Simulation summary

crystal & space group & case & method & remark & equilibrium activation energy of diffusion by C vacancies, from its most stable site (Zr-rich) [eV] & equilibrium activation energy of diffusion by C vacancies, from its most stable site (C-rich) [eV] \\
\hline
ZrC & Fm-3m & dissolved Pt, rich limits set by the pure elements or spontaneous vacancies, ignoring other compounds & optB86b-vdW on r²SCAN geometries & the same calculation in r2SCAN missed its lab check & 3.22 & 4.76 \\